Computed values

GGA-PBE run on CsRb3IrCuC4 (P3m1, no. 156) (remark: doubtful: it includes the strain energy of another functional's geometry) finished: energy of mixing from Rb4IrCuC4 and Cs4IrCuC4 in the P-3m1 structure = 3.471 meV/atom